Computed values

crystal	symmetry	system	theory	remark	E<sub>surf</sub> [J/m^2]
L12 Fe3Ni	Pm-3m	(111) surface, 8.0 Å film	WC	doubtful: it includes the strain energy of another functional's geometry	2.60
W<sub>6</sub>V<sub>5</sub>Ti	Immm, No. 71	(001) surface, 13.0 Å film	PET-OMAD-S (machine-learned potential)	-	3.11